Within r2SCAN+rVV10//rev-vdW-DF2, Ni(CH2CHCH2)Cp adsorbed on Al/Ni-terminated NiAl(110) precovered with 12.8 Al per nm² (0.94 nm² cell) (remark: the same calculation in rev-vdW-DF2 missed its lab check on clean surfaces; it binds differently on the clean surface) is found to have an E_ads − E_ads(clean surface), positive if weaker of -1.29 eV. Within rev-vdW-DF2, PtCl2(CO)2 adsorbed on Si-terminated PtSi(011) (axes b < a < c) precovered with 5.7 I per nm² (1.58 nm² cell) (remark: this method missed its lab check on clean surfaces; the surface itself rearranges; it may split as it lands; a pose with a barely broken bond is lower; an adsorbed state may be short-lived; the clean surface was searched harder than the layer; it binds differently on the clean surface) is found to have an E_ads − E_ads(clean surface), positive if weaker of 1.23 eV. Mo(C6H6)2 adsorbed on Mo(321) precovered with 10.8 NH per nm² (1.67 nm² cell) was studied in rev-vdW-DF2 (remark: this method missed its lab check on clean surfaces; an adsorbed state may be short-lived; it may split as it lands; an adsorbate's ring lies on the surface, and has nearly left its metal; it binds differently on the clean surface), where its E_ads − E_ads(clean surface), positive if weaker equals 4.73 eV. further H atom added to Ru(10-15) with an existing H coverage of 8.9 atoms nm⁻² (1.69 nm² cell) was studied in RPBE//rev-vdW-DF2 (remark: the same calculation in rev-vdW-DF2 missed its lab check on clean surfaces; the clean surface's cell may differ in width), where its E_ads − E_ads(clean surface), positive if weaker equals 0.21 eV. Within optB88-vdW//rev-vdW-DF2, the SiCl4 adsorbate on the CoSi(100) slab with mixed Co–Si termination and a pre-existing adlayer of 3.4 CH2CHCH2 units per nm² (1.17 nm² cell) (remark: the same calculation in rev-vdW-DF2 missed its lab check on clean surfaces; it binds differently on the clean surface) is found to have an E_ads − E_ads(clean surface), positive if weaker of 0.17 eV. NH3 on the methylcyclopentadienyl-modified Rh(111) slab (initial MeCp surface density 1.9 per nm²) (1.57 nm² cell) was studied in r2SCAN+rVV10//rev-vdW-DF2 (remark: the same calculation in rev-vdW-DF2 missed its lab check on clean surfaces; the slab's lower magnetic state isn't used; the clean surface's cell may differ in width), where its E_ads − E_ads(clean surface), positive if weaker equals 0.29 eV. Within rev-vdW-DF2, N2 adsorbed on Ir(111) precovered with 1.9 (Cp) per nm² (1.61 nm² cell) (remark: this method missed its lab check on clean surfaces; the layer has a lower arrangement that the search missed; the clean surface's cell may differ in width) is found to have an E_ads − E_ads(clean surface), positive if weaker of 0.01 eV. Within r2SCAN+rVV10//rev-vdW-DF2, atomic H adsorbed on Al-terminated RuAl(100) precovered with 1.9 dmbd per nm² (1.61 nm² cell, dmbd: 2,3-dimethylbutadiene) (remark: the same calculation in rev-vdW-DF2 missed its lab check on clean surfaces; the clean surface's cell may differ in width) is found to have an E_ads − E_ads(clean surface), positive if weaker of -0.34 eV. Within optB88-vdW//rev-vdW-DF2, SiHI2 on Si-terminated tetragonal MoSi2(112) in the presence of preadsorbed bromine (6.5 × 10¹⁴ atoms/cm²) (1.24 nm² cell) (remark: the same calculation in rev-vdW-DF2 missed its lab check on clean surfaces; the surface itself rearranges; the layer rearranges into a higher form than its reference, and a lower one may exist; an adsorbed state may be short-lived; the layer has a lower arrangement that the search missed) is found to have an E_ads − E_ads(clean surface), positive if weaker of 1.09 eV. SiH3SiH2/Si-terminated Mo3Si(110) with an Cl precoverage of 8.9 nm⁻² (1.35 nm² cell) was studied in optB88-vdW//rev-vdW-DF2 (remark: the same calculation in rev-vdW-DF2 missed its lab check on clean surfaces; the layer rearranges into a higher form than its reference, and a lower one may exist; an adsorbate has partly split), where its E_ads − E_ads(clean surface), positive if weaker equals 2.38 eV. SiH2Cl2/Si-terminated NiSi2(111) with an Ni precoverage of 15.6 nm⁻² (1.15 nm² cell) was studied in rev-vdW-DF2 (remark: this method missed its lab check on clean surfaces; an adsorbed state may be short-lived; it may split as it lands; it binds differently on the clean surface), where its E_ads − E_ads(clean surface), positive if weaker equals -1.48 eV. Within RPBE//rev-vdW-DF2, Al(CH3CH(CH2)CH3)3 adsorbed on Al/Sc-terminated Al3Sc(111) precovered with 5.4 I per nm² (2.03 nm² cell) (remark: the same calculation in rev-vdW-DF2 missed its lab check on clean surfaces; it binds differently on the clean surface) is found to have an E_ads − E_ads(clean surface), positive if weaker of 0.33 eV. SiHCl2 on Si-terminated tetragonal WSi2(112) in the presence of preadsorbed fluorine (14.5 × 10¹⁴ atoms/cm²) (1.24 nm² cell) was studied in r2SCAN+rVV10//rev-vdW-DF2 (remark: the same calculation in rev-vdW-DF2 missed its lab check on clean surfaces; the surface itself rearranges; the layer rearranges into a higher form than its reference, and a lower one may exist; an adsorbed state may be short-lived; the layer has a lower arrangement that the search missed; may include a further rebuilding of the surface), where its E_ads − E_ads(clean surface), positive if weaker equals 0.72 eV. atomic I adsorbed on Si-terminated TaSi2(10-12) precovered with 3.9 N(CH3)2 per nm² (1.53 nm² cell) was studied in r2SCAN+rVV10//rev-vdW-DF2 (remark: the same calculation in rev-vdW-DF2 missed its lab check on clean surfaces; the surface itself rearranges), where its E_ads − E_ads(clean surface), positive if weaker equals 0.32 eV. Within r2SCAN+rVV10//rev-vdW-DF2, AlH(CH3)2/Al-terminated Al3Ta(110) with an Br precoverage of 7.2 nm⁻² (1.4 nm² cell) (remark: the same calculation in rev-vdW-DF2 missed its lab check on clean surfaces; the surface itself rearranges; the layer rearranges into a lower form than its reference; may include a further rebuilding of the surface; it binds differently on the clean surface) is found to have an E_ads − E_ads(clean surface), positive if weaker of 0.79 eV. SiH2Cl2 adsorbed on Si-terminated NbSi2(10-12) precovered with 6.5 Br per nm² (1.53 nm² cell) was studied in optB88-vdW//rev-vdW-DF2 (remark: the same calculation in rev-vdW-DF2 missed its lab check on clean surfaces; the surface itself rearranges; an adsorbed state may be short-lived; it binds differently on the clean surface), where its E_ads − E_ads(clean surface), positive if weaker equals 0.33 eV.